Simulation summary

Formula & Symmetry & System & Functional & Remark & E_f [eV] \\
\hline
Ca2Ge2NiRh & P-4m2 & neutral V_Ni center, 24-atom supercell, referenced to the pure elements & PBEsol & - & 1.28 \\
ordered Ge0.4Si0.6 & I-4m2 & neutral V_Si center (site 2 of 3), 30-atom cell, Ge-rich growth conditions & r2SCAN & - & 3.93 \\
Au2RuY3 & P4/mmm & neutral Au_Y center (8-fold site), 24-atom supercell, referenced to the pure elements & PBEsol & doubtful & 1.19 \\
Ag3Pd2Pt & P-3m1 & neutral Ag_Pt center, 36-atom supercell, referenced to the pure elements & PBEsol & - & -0.27 \\
ZrTi3O8 & P-4m2 & neutral Ti interstitial, 48-atom cell, from the pure elements & PBEsol & - & -0.26 \\
Al6Cu2RuW & Amm2 & neutral Ru_Al center (site 3 of 6), 30-atom supercell, referenced to the pure elements & HSE06 & doubtful: it includes the strain energy of another functional's geometry & -0.92 \\
Zr4FeCo & I422 & neutral Co-on-Fe antisite, 24-atom cell, from the pure elements & PET-OMat-S (machine-learned potential) & - & -0.36 \\
FePd7 & Fm-3m & neutral V_Pd center (next to 2 Fe and 10 Pd), 32-atom cell, Fe-rich growth conditions & r2SCAN & - & 1.30 \\
GeSSe7Sn3 & P3m1 & neutral S_Sn center (site 3 of 3), 48-atom supercell, referenced to the pure elements & r²SCAN+D3(BJ) & - & 2.50 \\
Cd5HgSe4Te2 & P3m1 & neutral V_Te center (next to 4 Cd), 36-atom supercell, referenced to the pure elements & MACE-MPA-0 (machine-learned potential) & - & 2.43 \\
Al2GaZr & I4/mmm & neutral Ga_Al center, 36-atom supercell, referenced to the pure elements & r2SCAN & - & -0.01 \\
BaInPt4 & F-43m & neutral In_Ba center, 24-atom supercell, referenced to the pure elements & PBEsol & - & 1.94 \\
Pt3In4 & R-3m & neutral In-on-Pt antisite (next to 6 In and 2 Pt), 28-atom cell, In-rich & r2SCAN & - & -0.43 \\
CdMgS3Zn & Cm & neutral H_i center, 36-atom supercell, referenced to the pure elements & r2SCAN & - & 2.24 \\
Ga4Al3N7 & Cm & neutral N vacancy (site 5 of 7), 28-atom cell, from the pure elements & HSE06 & doubtful: it includes the strain energy of another functional's geometry & 4.57 \\
MgCd4SeTe4 & Cm & neutral Cd vacancy (site 2 of 4), 30-atom cell, from the pure elements & PET-OMAD-S (machine-learned potential) & - & 2.50 \\
AuCu2Pt9 & P4/mmm & neutral V_Au center, 48-atom supercell, referenced to the pure elements & r2SCAN & - & 0.68 \\
GaMnMoN & P-3m1 & neutral Mo_Mn center, 32-atom supercell, referenced to the pure elements & LDA & doubtful: it includes the strain energy of another functional's geometry & 0.47 \\
TiTaWRu & P4mm & neutral Ta vacancy, 32-atom cell, from the pure elements & r2SCAN & - & 4.56 \\
ordered Sn0.125Ge0.75Si0.125 & Amm2 & neutral Ge_Sn center, 32-atom supercell, referenced to the pure elements & vdW-DF & doubtful: it includes the strain energy of another functional's geometry & -0.74 \\
IrMn3Nb2 & P63/mmc & neutral Mn_Nb center, 36-atom supercell, referenced to the pure elements & r²SCAN+rVV10 & doubtful: it includes the strain energy of another functional's geometry & -0.93 \\
CaLaSe2 & P4/mmm & neutral Ca-on-La antisite, 32-atom cell, from the pure elements & r2SCAN & - & -0.18 \\
GeNi3Se4 & I-42m & neutral Se_i center, 32-atom supercell, referenced to the pure elements & mBEEF & doubtful: it includes the strain energy of another functional's geometry & 0.72 \\
ThCr2Si2-type SrCo2Si2 & I4/mmm & neutral Co vacancy, 25-atom cell, from the pure elements & r2SCAN & - & 1.26 \\